{"compound": "rhombohedral aluminium carbide", "system": "(0001) in-plane biaxial strain of +0.5%", "method": "DFT (PBEsol)", "lowest optical phonon frequency at Γ (imaginary shown as negative) [1/cm]": 168.1, "average high-frequency dielectric constant": 8.145, "static refractive index n(0) averaged over directions": 2.854, "experiment": "unstrained Al4C3 (R-3m): refractive index 2.7 (at 589 nm, single value)"}